{"compound": "InGaZnO4 in the amorphous state", "system": "In atom (bonded to 5 O; to 6 O without the defect; 2.46 Å from the defect) at an O vacancy (charge +2; the missing O was bonded to 2 In and 1 Ga; nearest metals Ga at 2.4 Å, In at 2.5 Å, In at 2.5 Å, Ga at 3.0 Å and Zn at 3.1 Å)", "method": "LAK on r²SCAN geometries", "remark": "such values missed their lab check, which had only other elements; a learned potential made the glass", "QCC C_Q for In-115 [MHz]": 328}